2H-ZnS (10$\bar{1}$0), 9.8 Å thick; PET-OMAD-S+D3(BJ) (machine-learned potential); specific surface energy 0.74 J/m²